Simulation summary

According to GGA-PBEsol, ZnAl2HfN4 (I-42m) has an elastic stiffness c33 of 263.2 GPa, an elastic stiffness c44 of 95.63 GPa, a ν_VRH of 0.320, a speed of sound (longitudinal, polycrystalline) of 6.645 km/s, a polycrystalline transverse sound velocity of 3.418 km/s and a θD from elastic constants of 500.6 K.

At the HSE level, MgMnPd₄Au₂N₂ (No. 139) (remark: not the ground state) shows a DOS within ~0.2 eV of EF of 0.207 states/eV per atom, a spin polarization near EF of -7.75 % and a largest on-site spin moment of 3.586 μB.

According to r²SCAN, PdPt₃Te₄ (No. 12) has a DOS within ~0.4 eV of EF of 0.516 states/eV per atom, a GH of 13.63 GPa, an E_VRH of 39.42 GPa, a maximum zone-centre vibrational frequency of the computational cell of 159.9 cm⁻¹, a ΔH_mix relative to PdTe (P63/mmc) and PtTe (P63/mmc) of -5.825 meV atom⁻¹ and a ν_VRH of 0.446.

At the HSE level, OsSi2 (Fm-3m) shows a calculated band gap of 0.00 eV. In the lab, OsSi2 (β-FeSi2 type, orthorhombic, Cmce) shows a band gap of 1.4 eV (300 K, indirect).

At the GGA-PBEsol level, germanous oxide (No. 198) shows a maximum zone-centre vibrational frequency of the computational cell of 447.8 cm⁻¹.

At the GGA-PBEsol level, Cd4SSe2Te (R3m) (+1% biaxial strain in the (10-10) plane) shows a calculated band gap of 0.00 eV.

At the HSE06+D3(BJ) level, SnReS₃Se (No. 156) (remark: without LO-TO splitting) shows a highest Γ-point phonon frequency of 403 cm⁻¹.

According to EAM (force field), Ti2TaW5 (C2/m) has a polycrystalline transverse sound velocity of 2.690 km/s and a θD from elastic constants of 351.0 K.

At the GGA-PBEsol level, Cs₂RbTlCl₄ (No. 139) (+1% axial strain in the [001] direction) (remark: without LO-TO splitting) shows a highest Γ-point phonon frequency of 135 cm⁻¹.

According to GGA-PBEsol, YScV₂O₈ (No. 119) (remark: doubtful) has an orientationally averaged effective hole mass (harmonic average) of 4.169 mₑ.

At the LDA level, BaIrGe (No. 129) ((001)-plane biaxial strain: +3%) shows a DOS within ~0.2 eV of EF of 0.629 states/eV per atom.

At the r²SCAN level, InAl2NAs2 (Cm) (at 4 GPa) shows an a-axis lattice constant of 12.54 angstrom, a lattice parameter b of 3.691 angstrom, a cell parameter along the c axis of 5.238 angstrom, a ρ of 4.960 g/cc, an average nearest-neighbour interatomic distance of 2.129 angstrom and a minimum first-shell distance around N of 1.873 angstrom.

According to HSE, Mg₂Cd₃S₃Se₂ (No. 160) ((0001)-plane biaxial strain: +1.5%) (remark: without LO-TO splitting) has a highest Γ-point phonon frequency of 360 cm⁻¹.

According to GGA-PBEsol, Sr₂Li₂CoO₂S₂ (No. 139) has a B0 of 74 GPa.

At the HSE level, Sc6WO12 (R-3) (+3.6% shear strain between [1-100] and [0001]) (remark: without LO-TO splitting) shows a highest Γ-point phonon frequency of 861 cm⁻¹.

According to optB86b-vdW, barium nickel trioxide (No. 186) (-1.5% axial strain in the [112̄0] direction) has a calculated Eg (direct) of 1.189 eV.

According to HSE, Zn₂InNO₂ (No. 36) has a calculated Eg (direct) of 1.692 eV.

At the N12 level, Ca₂MgO₃ (No. 164) shows a cell volume per atom of 11.9 Å³/atom.

According to CAM-B3LYP, tribarium dinitride (No. 167) has a cell volume per atom of 27.1 Å³/atom.

At the HISS level, Al₂BiAsTe₄ (No. 10) shows a cell volume per atom of 26.8 Å³/atom.

According to PET-OMat-S (machine-learned potential), MgCuAl (No. 189) has a B0 of 76 GPa.

At the HSE level, LaScZn4 (P6/mmm) shows a frequency of the lowest Γ-point optical mode (negative values denote imaginary frequencies) of 51.14 cm⁻¹.

According to TPSS, Au₄SnSb (No. 99) has a DOS within ~0.4 eV of EF of 0.327 states/eV per atom.

According to GGA-PBEsol, In2BiSbS6 (Pmn21) (+1.5% biaxial strain in the (100) plane) has a strain energy of 2.049 meV atom⁻¹ and a direction-averaged in-plane stress σip (positive for tension) of 0.895 GPa.